DFT results

Crystal	Space group	System	Method	Remark	Result
NiZrB$_4$	Cmmm, orthorhombic	-	r2SCAN meta-GGA	-	energy of formation -0.61 eV/atom
K$_6$AsBi	P$\bar{6}$m2, hexagonal	(11$\bar{2}$0) facet, 8.9 Å film	HISS	-	calculated band gap 0.18 eV
Cu$_6$Pd$_6$Ca	C2/m, monoclinic	neutral Pd-on-Cu antisite defect (site 2 of 2), 26-atom cell, from the pure elements	HSE06 hybrid DFT	doubtful: it includes the strain energy of another functional's geometry	defect formation energy 0.20 eV
InNb$_3$	Pm$\bar{3}$n, cubic	-	LAK	-	density of states within about 0.4 eV of the Fermi level 1.290 states/eV per atom
Mg2TiRh4In	P4/mmm	neutral In vacancy, 32-atom cell, from the pure elements	HSE06 hybrid DFT	doubtful: it includes the strain energy of another functional's geometry	defect formation energy 4.26 eV
Sc2Zn2Sn	C2/m	-	r2SCAN meta-GGA	-	reflectance at 589 nm 50.96 %; refractive index at 589 nm 3.106; extinction coefficient at 589 nm 2.911; refractive index at 193 nm 1.022; extinction coefficient at 193 nm 2.407
TlSe-type In$_{0.5}$Ga$_{0.5}$Te	-	Nb-on-Ga substitution, 1 in 8	r2SCAN meta-GGA	-	substitution energy 1.12 eV
CaCs$_2$Cl$_2$I$_2$	I4/mmm, tetragonal	(1 0 0) facet, 13.5 Å film	HSE03	doubtful: it includes the strain energy of another functional's geometry	surface energy 0.17 J/m2
ordered In$_{0.8}$Ga$_{0.2}$Te$_{0.6}$Se$_{0.4}$	R3m, rhombohedral	(0 1 0) facet, 6.3 Å film	HSE06 hybrid DFT	doubtful: it includes the strain energy of another functional's geometry	surface energy 0.18 J/m2
Sc4ZrAg	P4/mmm	(110) surface, 9.0 Å film	r2SCAN meta-GGA	-	mean distance to the nearest neighbour 2.960 Å; distance between the film's outermost nuclei 6.724 Å; shortest distance between two atoms 2.843 Å
Ba4Pd5Rh3Cd4	Cm	-	PET-OMat-S (machine-learned potential)	-	energy of formation -0.32 eV/atom
Hf$_3$S$_3$Se$_2$Te	R3, rhombohedral	-	r2SCAN+D3(BJ)	-	hole mass (harmonic mean over directions) 0.289 m_e
CuBC4N4	P-43m	Nb substituting for Cu, 1 in 4	BLYP	-	calculated widest gap near the Fermi level 1.342 eV; calculated gap between filled and empty levels 0.876 eV
SrCrO4	I41/a	(001) surface, 9.2 Å film	HSE06 hybrid DFT	-	ionization energy 8.10 eV
BiBa$_5$As$_2$	I4/mcm, tetragonal	neutral vacancy on the Bi sublattice, 32-atom cell	vdW-DF-cx	-	density of states within about 0.4 eV of the Fermi level 0.541 states/eV per atom
SrCa5Pt3Li3	Cm	-	PET-OMat-S (machine-learned potential)	-	transverse speed of sound in a polycrystal 1.759 km/s; elastic Debye temperature 190.6 K